{"compound": "ordered SrPbSTe₀.₇₅Se₀.₂₅", "space_group": "R3m, no. 160", "method": "GGA-PBEsol", "volume per atom [Å³/atom]": 29.8}
{"compound": "Ta4HfV3C6", "space_group": "P1", "method": "r2SCAN meta-GGA", "volume per atom [Å³/atom]": 11.8}